First-principles data

According to PET-OMAD-S (machine-learned potential), Au₄Hf (space group I4/m) has a single-crystal elastic constant C44 of 65.32 GPa, a Poisson's ratio (Hill) of 0.380, a polycrystalline longitudinal elastic wave velocity v_l of 3.423 km/s, a polycrystalline transverse sound velocity of 1.506 km/s and a Debye temperature from elastic wave velocities of 195.6 K.